Computed values

According to optB88-vdW//rev-vdW-DF2, the reaction Rh(EtCp)(chd)* → Rh(cyclo[C(CHCH3)CHCHCHCH])(chd)* + H* on Rh(211) precovered with 11.2 H per nm² (1.78 nm² cell, chd: 1,3-cyclohexadiene) (remark: the same calculation in rev-vdW-DF2 missed its lab check on clean surfaces' barriers) has an E_TS − E_IS, with the adsorbed reactant as initial state of 0.64 eV and a transition-state energy relative to the gas-phase reactant of -2.06 eV.
At the r2SCAN level, a Ga atom (bonded to 5 O; 3.86 Å from the defect) at an O vacancy holding two H (charge 0; as two H on metals; the missing O was bonded to 3 Ga; nearest metals Ga at 1.9 Å, Ga at 1.9 Å, Ga at 2.1 Å, Ga at 3.1 Å and Ga at 3.6 Å) in amorphous In-Ga oxide (In:Ga = 1:5) (remark: not checked against measurements; a learned potential made the glass; with the core hole its sign may differ) shows an initial-state Ga 1s core-level binding energy shift relative to the Ga average in the defect-free film of -0.20 eV and a Ga 1s binding energy shift in the initial-state approximation, relative to the same atom without the defect of 0.07 eV.
At the r²SCAN on HSE06 geometries level, the complex formed by hydrogen at an interstitial site and vanadium at the silicon position in 4H-carborundum (4H polytype, charge 0, spin 1, on the quasi-cubic site of Si, about Cs symmetry, nucleus: C with 3 Si at 1.84 to 1.85 Å and 1 V at 2.00 Å, 2.0 Å from the atom with the most spin) (remark: in a test radical the isotropic part was over 25% off the all-electron value) shows an isotropic ¹³C hyperfine coupling constant of -9.05 MHz and a ¹³C anisotropic hyperfine parameter b (A∥ = a + 2b) of 1.53 MHz.
According to RPBE//rev-vdW-DF2, the Si3H8* → SiH3SiH2SiH2* + H* step on Ni-terminated δ-Ni2Si(100), indexed with b < a < c, at an Si precoverage of 13.4 nm⁻² (simulation cell of 1.05 nm² in the surface plane) (remark: the surface itself rearranges; it binds differently on the clean surface) has a ΔΔE_TS (covered − clean, each vs. gas phase) of 3.17 eV.
At the PBEsol on HSE06 geometries level, B on Al's site next to interstitial N in wurtzite AlN (P63mc) (charge +1, spin 1, about Cs symmetry, nucleus: N with 1 N at 1.27 Å, 1 B at 1.62 Å and 1 Al at 2.02 Å, part of the defect and with the most spin) (remark: the ground state is unsure) shows an isotropic ¹⁴N hfcc of 9.56 MHz, a dipolar hyperfine coupling T of ¹⁴N (A∥ = A_iso + 2T) of 12.4 MHz and a spin density integrated over the atom's Voronoi cell of 0.770 electrons.
At the PBE0-D3(BJ)/SMD//B3LYP-D4 with no outer waters level, the aqueous conversion of [Fe(C9H6NO)(H2O)4]²⁺ (octahedral, sextet, ligand bound by 1 phenolic O and 1 ring N) to [Fe(C9H6NO)(H2O)3]²⁺ (trigonal bipyramidal, sextet, ligand bound by 1 phenolic O and 1 ring N) (balanced by liquid water; ligand, in any protonation state: 8-hydroxyquinolinate) (remark: not checked against measurements; a ligand is largely a radical, so the oxidation state is only formal) shows a standard Gibbs free energy change at 25 °C of 23.2 kJ mol⁻¹.
At the r²SCAN+rVV10//rev-vdW-DF2 level, the reaction Al(CH3)Cl* → Al(CH3)* + Cl* on Al/Ru-terminated RuAl(110) (remark: the same calculation in rev-vdW-DF2 missed its lab check; the slab's lower magnetic state isn't used) shows an E_TS − E_IS, with the adsorbed reactant as initial state of 0.09 eV.
At the r2SCAN level, a Ga atom (bonded to 5 O; 2.11 Å from the defect) at an O vacancy (charge +2; the missing O was bonded to 2 In and 1 Ga; nearest metals Ga at 2.1 Å, In at 2.2 Å, In at 2.4 Å, Ga at 2.9 Å and Ga at 3.4 Å) in amorphous In-Ga oxide (In:Ga = 1:2) (remark: not checked against measurements; a learned potential made the glass; without the cell's charged background, about 0.2 eV higher per unit of positive charge; with the core hole its sign may differ) shows an initial-state Ga 1s core-level binding energy shift relative to the Ga average in the defect-free film of -0.37 eV and a Ga 1s binding energy shift in the initial-state approximation, relative to the same atom without the defect of -0.09 eV.